DFT results

ZnLiVO₄ (space group No. 63) (pressure: 5 GPa) was studied in HSE06, where its calculated smallest direct gap equals 4.634 eV.